| crystal | symmetry | system | theory | result |
|---|---|---|---|---|
| FeRhS4 | P21/c, No. 14 | (001) surface plane, 11.0 Å film | PBEsol | density of states within about 0.2 eV of the Fermi energy 0.410 states/eV per atom; spin polarisation near the Fermi level 0.65 %; largest atomic spin magnetic moment 0.503 μB |
| L12 Ni3Ge | Pm-3m | - | r2SCAN | density of states within about 0.2 eV of the Fermi energy 0.583 states/eV per atom; Fermi-surface average of vF 1.507 10⁵ m/s |